{"formula": "tetragonal Bi1 Nb1 Ta2", "sg": "I4/mmm", "xc": "r²SCAN+rVV10", "formation energy [eV per atom]": 0.0}
{"formula": "monoclinic Hg1 Te4 W2", "sg": "Pm", "xc": "vdW-DF3-opt2", "net magnetic moment [μB per atom]": 0.0}
{"formula": "tetragonal Cu2 In1 La2(201) surface", "sg": "P4/mbm", "xc": "RPBE", "energy of CH4's fragments side by side in RPBE [eV]": 0.62}
{"formula": "monoclinic Ag1 Au1 S2", "sg": "P21/c", "xc": "r2SCAN", "volume [Å³ per atom]": 20}
{"formula": "HeNb10Ge6", "sg": "P-31m", "case": "no spin", "xc": "r2SCAN", "formation energy [eV per atom]": -0.3}
{"formula": "tetragonal Hf2 Pd1 Te2(001) surface", "sg": "I4/mmm", "xc": "PET-MAD, on a structure that it relaxed and DFT didn't", "adsorption energy of H by a learned potential, which relaxed the structure [eV]": -0.10, "adsorption energy of CO by a learned potential, which relaxed the structure [eV]": -0.07, "adsorption energy of H less that of CO by a learned potential, which relaxed the structure [eV]": -0.03}
{"formula": "tetragonal La1 Na1", "sg": "P4/nmm", "xc": "r2SCAN", "elongation of the equilibrium shape": 1, "flatness of the equilibrium shape": 2.45, "share of the equilibrium shape on its main form of face [%]": 53, "mean surface energy of the equilibrium shape [J/m²]": 0.33, "sphericity of the equilibrium shape": 0.79, "share of the equilibrium shape on {0001} [%]": 53}
{"formula": "Ag", "sg": "Fm-3m", "case": "(211) surface", "xc": "r2SCAN", "work function [eV]": 4.2, "expt.": "Ag (Fm-3m): work function 4.74 eV"}